CaAl2SnO6 in R32, under 5 GPa / DFT (PBEsol) (remark: doubtful) / hole mass (harmonic mean over directions): 1.899 m_e
NaCdBO3 in C2/c / DFT (r2SCAN) / hole mass (harmonic mean over directions): 1.604 m_e
Ge3Si5 in Cm, [100] axis strained uniaxially by +1% / DFT (PBE) / hole mass (harmonic mean over directions): 0.167 m_e
CsGeBr3 in Pm-3m, using the CsSnBr3 cell parameters / DFT (LDA) / hole mass (harmonic mean over directions): 0.092 m_e
AlGa3O6 in R3 / DFT (PBEsol) / hole mass (harmonic mean over directions): 1.457 m_e
Zn3S2Se in P3m1, -1.2% biaxial strain in the (11-20) plane / DFT (PBE) / hole mass (harmonic mean over directions): 0.334 m_e / energy relative to the unstrained cell: 2.652 meV/atom / mean in-plane stress, positive in tension: -1.534 GPa
2H-WSSe in P6_3mc, (0001) plane strained biaxially by +2%, remaining dimensions unchanged / optB88-vdW / hole mass (harmonic mean over directions): 0.744 m_e / energy relative to the unstrained cell: 11.67 meV/atom / mean in-plane stress, positive in tension: 4.684 GPa
PdAs2 in C2/c / DFT (r2SCAN) / hole mass (harmonic mean over directions): 0.231 m_e
Li2TaNbSe6 in R3 / RPBE / hole mass (harmonic mean over directions): 0.578 m_e
MgGeO3 in Cm, [100] axis strained uniaxially by +0.5% / DFT (r2SCAN) (remark: doubtful) / hole mass (harmonic mean over directions): 4.066 m_e
SiS2 in P6222 / DFT (r2SCAN) / hole mass (harmonic mean over directions): 0.960 m_e
Sb2Se3 in Pnma, +3% uniaxial strain along [010] / PBE+D3(BJ) / hole mass (harmonic mean over directions): 0.385 m_e / energy relative to the unstrained cell: 4.457 meV/atom / uniaxial stress, positive in tension: 1.794 GPa
Sc2GaAlN4 in Cm / DFT (LDA) / hole mass (harmonic mean over directions): 0.421 m_e
BaCu2SnSe4 in Ama2, -1% biaxial strain in the (001) plane / DFT (PBE) (remark: doubtful) / hole mass (harmonic mean over directions): 1.206 m_e
Ba2Nb2O7 in Cmc2_1, using the Sr2Nb2O7 cell parameters / DFT (PBEsol) / hole mass (harmonic mean over directions): 1.621 m_e
TiSi3O8 in P3m1, using the GeSi3O8 cell parameters / DFT (PBEsol) (remark: doubtful) / hole mass (harmonic mean over directions): 1.473 m_e
Sn3SiO8 in P2/m, under 10 GPa / DFT (r2SCAN) / hole mass (harmonic mean over directions): 1.564 m_e
TiSi2O6 in C2, +1.6% uniaxial strain along [010] / DFT (PBEsol) / hole mass (harmonic mean over directions): 2.696 m_e
KVSO6 in P212121, +5.4% shear strain between [100] and [010] / DFT (LDA) / hole mass (harmonic mean over directions): 5.075 m_e / energy relative to the unstrained cell: 1.829 meV/atom / shear stress: 0.825 GPa
KBiHf2O6 in Fm-3m / DFT (PBE) (remark: doubtful) / hole mass (harmonic mean over directions): 1.660 m_e
W2SSe3, sheet, +3% uniaxial strain in its plane, at right angles to a shortest lattice vector, other dimensions held / PW91 (remark: doubtful) / hole mass (harmonic mean over directions): 2.491 m_e
TaNbO5 in Pmc2_1 / DFT (PBE) (remark: doubtful) / hole mass (harmonic mean over directions): 5.164 m_e
SnGeC2 in Cm / rev-vdW-DF2 / hole mass (harmonic mean over directions): 0.393 m_e
InAlS3 in R-3c / mBJ / hole mass (harmonic mean over directions): 0.502 m_e